Simulation summary

Calculations on the NbNiP₂ (101) surface in Pnma (top layer NiP, then Ni) with r2SCAN yield a specific surface energy of 1.77 J/m^2.